Computed values

HSE06 predicts that the point defect F_As in zincblende gallium arsenide (charge +1, spin 1/2, about Cs symmetry, nucleus: As with 4 Ga at 2.44 to 2.46 Å, 2.45 Å from the atom with the most spin, mean of 2 alike) (remark: this charge is never the stable one) has a quadrupole coupling constant e²qQ/h of ⁷⁵As of 16.0 MHz, an EFG asymmetry (V_xx − V_yy)/V_zz of 0.72, a Voronoi spin population of the atom of 0.058 electrons, an integrated s spin density inside the atomic PAW sphere of 0.004 electrons, an atomic p spin population ρ_p (PAW sphere) of 0.023 electrons and a d-projected spin magnetization within the atom's PAW sphere of 0.002 electrons.